DFT results

methyl-terminated amorphous SiO2 with residual OH (2.8 Si-CH3 and 1.4 OH per nm²), a model of SiOCH, bis(ethylcyclopentadienyl)ruthenium adsorbed on a full inhibitor layer of (diethylamino)trimethylsilane (bound by SiMe3(NEt2) + H* → SiC3H9* + C4H11N; 0.7 per nm²), cell footprint 1.45 nm² by transition-state theory on ωB97M-V//r²SCAN+rVV10 (remark: not checked against measurements; one patch of a glass that a learned potential made; the slab may have a lower form; with estimated vibrations) => activation energy for molecular desorption from the Arrhenius equation at 250 °C 0.76 eV, log10 of the rate constant for non-dissociative desorption in s⁻¹ at 150 °C 9.2, log10 of the rate constant for non-dissociative desorption in s⁻¹ at 250 °C 10.9, log10 of the rate constant for non-dissociative desorption in s⁻¹ at 350 °C 12.1
amorphous InGaZnO4, O atom (bonded to 2 In and 1 Ga; 3.85 Å from the defect) at an O vacancy (charge +2; the missing O was bonded to 3 In and 1 Ga; nearest metals In at 2.1 Å, Ga at 2.3 Å, In at 2.5 Å, In at 3.0 Å and Ga at 3.3 Å) by HSE06 on r²SCAN geometries (remark: such values missed their lab check; a learned potential made the glass; includes a lasting rearrangement of the glass) => oxygen-17 quadrupolar coupling C_Q 4.20 MHz
CaCd2 in Imma, relaxed using the r2SCAN functional, a the shortest axis and c the longest by LAK + Boltzmann transport with a constant mean free path (remark: the same calculation in r2SCAN missed its lab check; a component's sign depends on the scattering that is assumed) => low-field ordinary Hall constant at 295 K for a field applied along the a direction (positive if hole-like) 0.617 ×10⁻¹⁰ m³/C, normal Hall coefficient at 295 K (low field along b, negative for n-type conduction) -0.042 ×10⁻¹⁰ m³/C, ordinary Hall resistivity per unit field ρ_H/B at 295 K for weak B along c (negative for electron-like conduction) -0.201 ×10⁻¹⁰ m³/C, orientation-averaged normal Hall coefficient at 295 K (low field, negative for n-type conduction) 0.125 ×10⁻¹⁰ m³/C
Si(100)-(2×1):H (one H on each dimer atom) with 5.1 H per nm² replaced by I, removal of one surface atom as SiI4(g), simulation cell with a 1.18 nm² cross-section parallel to the surface by RPBE//r²SCAN+rVV10 (remark: not checked against measurements; an upper bound) => ΔE_removal at the most favorable site found, with any ligands drawn from the surface 4.78 eV
AlCl2I* dissociation to AlCl2* + I* on the IrAl(110) surface exposing both Al and Ir by RPBE//rev-vdW-DF2 (remark: this method puts whole depositions too far uphill) => reaction energy with each species adsorbed separately -0.32 eV
4H-CSi in P63mc, barium on the silicon site (BaSi), 4H, Si(k) site, q = -2, defect concentration 1×10²⁰ cm⁻³, free-carrier scattering neglected, directionally averaged by r²SCAN + T-matrix and Boltzmann transport (remark: this method missed its lab check on dopants that give free carriers; the defect's scattering is probably a little low) => k_L (T = 200 K) 173 W m⁻¹ K⁻¹, k_L (T = 400 K) 101 W m⁻¹ K⁻¹, k_L (T = 600 K) 76.0 W m⁻¹ K⁻¹
a free-standing (-101) film of 8 cation layers cut from monoclinic (P21/c) HfO2, with 3 × (O added as a peroxide) on each face per 35 Å² cell by r²SCAN+rVV10 (remark: not checked against measurements; the k-mesh can miss a band edge) => electron affinity measured from the bulk E_C to the mean of the two surface vacuum levels 3.90 eV
Ru(0001)-(2×2) with 0.25 ML of O in hcp sites, C atom (in C6H18HfN3; bonded to 3 H and N; one of 6 alike) of the adsorbed product of the step Hf(NMe2)4 → Hf(NMe2)3* + NMe2*, θ = 0.99 nm⁻² by r²SCAN on r²SCAN+rVV10 geometries (remark: the product may have lower forms) => ground-state partial charge on C from Bader analysis 0.33 e, final-state partial charge on C from Bader analysis, including the charge of the core hole -0.76 e, Bader electron gain ΔN of the adsorbate in response to core ionization (overestimates the transferred charge) 0.52, range of initial-state C 1s core-level shifts among like atoms (max − min) 0.21 eV